Iodine substituting for sulfur in CdHgSTe [R3m] (1 of 7 replaced) was studied in PBEsol, where its unit-cell edge length a equals 4.452 angstrom, its mean dopant–neighbour distance over the 4 closest atoms equals 3.112 angstrom and its relative change in volume per atom equals 3.749 %.
Within r2SCAN, cuprite-type Ag₂O is found to have a unit-cell edge length a of 4.754 angstrom. As measured, Ag2O (Pn-3m) has a = 4.76 Å.
Within PBE, Al substituting for Si in β-Si3N4 [P63/m] (1 in 12) is found to have a unit-cell edge length a of 7.719 angstrom, a c lattice constant of 2.941 angstrom, a mean dopant–neighbour distance over the 4 closest atoms of 1.844 angstrom and a relative change in volume per atom of 1.672 %.
Within PBEsol, CoNiSi₂ [Pmc2₁] is found to have a unit-cell edge length a of 3.117 angstrom, a cell length b of 5.741 angstrom, a c lattice constant of 5.182 angstrom, a crystal density of 6.225 g/cm3, an avg. NN distance r_NN of 2.255 angstrom and a shortest interatomic distance of 2.240 angstrom.